Computed values

| crystal | case | method | remark | ΔE vs. bulk rutile (P42/mnm) + free O2 at 0 K [meV per cation] | parent-crystal energy referenced to the bulk P42/mnm rutile phase [meV per cation] |
|---|---|---|---|---|---|
| a free-standing (100) film of 6 cation layers cut from brookite (Pbca) TiO2 | indexed on a 9.2 × 5.4 × 5.1 Å cell, with 1 × (O added as a peroxide) on each face per 28 Å² cell | r2SCAN on r2SCAN+rVV10 geometries | not checked against measurements; these methods wrongly put other TiO2 phases below rutile | 387.4 | -28.7 |